Sn-for-Co substitution at the Σ11 (113)[1$\bar{1}$0] symmetric tilt grain boundary in cubic fluorite-type CoSi$_{2}$, Co-site substitution at the site of greatest compression, GB area per solute 0.94 nm² / r2SCAN meta-GGA (remark: not checked against measurements) / energy of the segregated solute minus that of the solute on a substitutional site in bulk CoSi$_{2}$: 1.55 eV